Calculated properties

β-PbO2 (space group P4_2/mnm, no. 136), Sc-for-Pb substitution (Sc_Pb), 1 in every 8 substituted by GAM (remark: doubtful) → net spin magnetisation per cell 0.001 μ_B, maximum local spin moment 0.000 μ_B
tetragonal CaPd2Au4 (space group I4/mmm, no. 139), Cd-for-Au substitution (Cd_Au), 1 in every 16 substituted by HISS → average DOS within approximately ±0.4 eV of the Fermi level 0.221 states/eV per atom